DFT results

orthorhombic BaCuScTe₃ (Cmcm), (130) face, against: TiO2 by r2SCAN+rVV10 (remark: about 0.9 eV more on a face of like energy) => semilocal ionisation energy 3.87 eV, semilocal electron affinity 3.45 eV
trigonal Sc₈B₈N₃Cl (P3̄m1) by r2SCAN => formation energy -1.35 eV per atom